Calculated properties

At the rev-vdW-DF2 level, the reaction Ir(acac)3* + O* → Ir(acac)2* + CH3C(O)2CHC(CH3)O* on Ir(111) (acac: acetylacetonate) (remark: this method missed its lab check; the path may rise further; the barrier may be far too high, as the path may not begin at the reactant's lowest pose; only an estimate, as no saddle converged) shows an activation barrier with respect to the separately adsorbed reactants of 1.91 eV.

At the rev-vdW-DF2 level, the surface reaction Si3H8_ads + Cl_ads → SiH3SiH2SiH2_ads + HCl_ads on Si-terminated tetragonal MoSi2(112) (remark: this method missed its lab check) shows an activation barrier with respect to the separately adsorbed reactants of 1.40 eV.

At the optB88-vdW//rev-vdW-DF2 level, the reaction Me-amd* + H2O2* → HMe-amd* + OOH* on Rh(111) (HMe-amd: N,N'-dimethylacetamidine, Me-amd: N,N'-dimethylacetamidinate) (remark: the same calculation in rev-vdW-DF2 missed its lab check; further bonds break past the saddle; the top lies below the separated reactants or products) shows an activation barrier with respect to the separately adsorbed reactants of -0.03 eV.

According to rev-vdW-DF2, the step acac + O → CH3C(O)CHC(CH2)O + OH with all species adsorbed on ruthenium (0001) (acac: acetylacetonate) (remark: this method missed its lab check) has an activation barrier with respect to the separately adsorbed reactants of 1.30 eV.